DFT results

We ran r2SCAN on orthorhombic ZrIn2 (Cmmm) and found that its density is 8.01 g/cm³, its cohesive energy is 3.89 eV/atom and its states at Fermi level is 0.352 per eV per atom.
We ran r2SCAN on trigonal KGeIO6 (P312) and found that its volume is 15 Å³/atom.
When hexagonal KPbLaF6 (P-6) is calculated with r2SCAN+rVV10, the theoretical band gap is 5.6 eV.
We ran the Bethe-Salpeter equation (on r2SCAN's bands) on SnO (Cmcm) (gap: G0W0) and found that its binding energy of the lowest singlet exciton by the Bethe-Salpeter equation is 0.400 eV and its height of the lowest singlet exciton above the lowest triplet is 157.1 meV.
When monoclinic BeV2O6 (C2) is calculated with TASK, the theoretical excess of the least direct gap over the band gap in TASK is 0.04 eV.
We ran r2SCAN, of the electrons alone, at long wavelengths on matlockite (PbClF) (P4/nmm) and found that its birefringence is 0.123 and its refractive index is 2.083. Experiment gives PbClF (P4/nmm) a refractive index of 2.15 (single crystal, at 420 nm).
When cubic Ba2Sr2Ti3GeO12 (Pn-3m) is calculated with r2SCAN, the density is 5.87 g/cm³, the energy above competing phases is 35 meV/atom and the cohesive energy is 6.15 eV/atom.
When CuReO3F2 (P21/m) is calculated with HSE06, the theoretical band gap is 1.2 eV.
When monoclinic Rb2CaHfO4 (P2/c) is calculated with r2SCAN, the density is 5.87 g/cm³, the energy above competing phases is 19 meV/atom and the cohesive energy is 5.47 eV/atom.
We ran r2SCAN on ScVB4 (Pmmm) and found that its energy of formation is -0.9 eV/atom.
We ran r2SCAN on tetragonal OsBeGe (I4mm) and found that its energy of formation is -0.2 eV/atom.
We ran phonons alone in r2SCAN, at 300 K on LuMgNiIn4 (P4/mmm) and found that its mean free path of electrons at 300 K in r2SCAN is 14.7 nm.